First-principles data

| formula | symmetry | functional | net spin moment [Bohr magnetons per atom] |
|---|---|---|---|
| SrGeIrO6 | P-31c | r²SCAN | 0.00 |